DFT results

According to GGA-PBEsol, NiPd₂Sn₄ [#166] has a calculated band gap of 0.00 eV.

According to r²SCAN, Hg₄Se₅Sn [#166] has an energy of formation of -0.20 eV/atom.

At the rev-vdW-DF2 level, BrH₂La [#166] (remark: doubtful: two programs disagree under rev-vdW-DF2) shows a hole mass (harmonic mean over directions) of 0.605 m_e.

At the DFT-LDA level, Hf3SnSe7Te [P3m1] (+2.4% biaxial strain in the (0001) plane) (remark: doubtful: the average over energy may be far from the value at the Fermi level itself, and can even change the other way) shows a density of states within about 0.4 eV of the Fermi level of 0.167 states/eV per atom.

At the GGA-PBEsol level, Sr2CaRhS6 [P21/c] shows a density of states within about 0.4 eV of the Fermi level of 0.552 states/eV per atom.

At the r²SCAN level, In2Al3N3P2 [R3m] shows a lattice constant a of 3.515 Å, a lattice constant c of 44.73 Å, a density of 4.315 g/cm³, a mean distance to the nearest neighbour of 2.068 Å, a shortest distance from N to its first shell of neighbours of 1.887 Å and a longest distance from N to its first shell of neighbours of 2.171 Å.

At the MS1 level, AgAl₂CuS₄ [#121] (+0.5% biaxial strain in the (001) plane) shows a mean electron mass of 0.25 m_e.

According to vdW-DF-C09, C₆H₄F₈N₂O₆ [#2] (+0.8% biaxial strain in the (100) plane) has a calculated smallest direct gap of 4.253 eV.

At the r²SCAN level, CMo₃N₃Nb [#156] (+0.8% biaxial strain in the (0001) plane) shows a strain normal to the (0001) plane of -0.457 %.

According to r2SCAN+D3(BJ), H₂OSe [#29] (at 3 GPa) has a hole mass (harmonic mean over directions) of 1.483 m_e.

According to MVS, TeW₂ [#12] has a calculated band gap of 0.00 eV.

According to GGA-PBEsol, AuW [#221] (remark: without LO-TO splitting) has a top optical phonon of 99 cm-1.